Calculated properties

When the elementary step CHCCCHO* + O* → CHCCCO* + OH* on Ir(100) is calculated with r2SCAN+rVV10//rev-vdW-DF2 (remark: the same calculation in rev-vdW-DF2 missed its lab check), the reaction barrier referenced to the separately adsorbed reactants is 1.38 eV.